DFT results

formula & symmetry & case & functional & remark & result & expt. \\
\hline
triclinic CdFe4Hf2MgRe4 & P1 & - & r2SCAN meta-GGA & - & N(E) within ~0.4 eV of EF 0.704 states/eV per atom; spin polarization near the Fermi level 4.05 %; maximum local spin moment 2.324 μ_B & - \\
monoclinic Ge3N8Si2Sn & Pm & N_Ge⁰ defect (site 2 of 3), supercell of 28 atoms & DFT (PBE) & - & mean radial shift ⟨Δr⟩ of the defect's first neighbours (negative if inward) 0.014 Å; maximum atomic displacement in the host lattice 0.428 Å & - \\
tetragonal GeNbSb & P4/nmm & (100)-oriented surface, 7.4-Å-thick slab & DFT (PBEsol) & - & surface energy per unit area 1.67 J m⁻² & - \\
hexagonal close-packed lead & - & (10-10)-oriented surface, 9.0-Å-thick slab & MACE-MPA-0 (machine-learned potential) & - & surface energy per unit area 0.28 J m⁻² & Pb (Fm-3m): mean surface energy 0.56 J/m² (generally measured just below melting point) \\
orthorhombic FeMnNi & Pmmm & - & MACE-MPA-0 (machine-learned potential) & - & average volume per atom 11.3 A^3/atom & - \\
BiSbS3 & R3m & - & PBE+D3 & doubtful: it includes the strain energy of another functional's geometry & heat of formation -0.36 eV per atom & - \\
TiTaC2 & R-3m & (10-10) surface, 4.5 Å film & DFT (PBEsol) & - & mean distance to the closest neighbouring atom 2.028 Å; z_max − z_min of the slab's atomic positions 3.402 Å; shortest interatomic distance d_min 1.996 Å & - \\
gallium telluride (GaTe) & - & sheet & DFT-LDA & - & conduction band minimum below the vacuum level 4.27 eV & - \\
hexagonal gallium selenide (GaSe) & P-6m2 & Si_Ga defect (site 2 of 2), site fraction 1/16 & r²SCAN+D3(BJ) & - & substitution energy 2.05 eV & - \\
trigonal lanthanum yttrium oxide (LaYO3) & P-3m1 & N_O defect (next to 4 Y), N doping level: 16.7% & DFT (PBEsol) & - & net spin magnetisation per cell 1 μ_B; maximum local spin moment 0.572 μ_B & - \\
MnFeCoPd3Ni6 & Pm & - & PET-OMat-S (machine-learned potential) & - & shear modulus (VRH average) 76.14 GPa; E_Hill 198.0 GPa; max. Γ phonon freq. (computed cell) 260.6 cm-1; alloy formation enthalpy from the Pm parent compounds MnFe2Pd3Ni6 and MnCo2Pd3Ni6 2.083 meV/atom & - \\
HfZrO4 & Pc & - & HSE06@PBE & - & theoretical E_gap 6.02 eV & - \\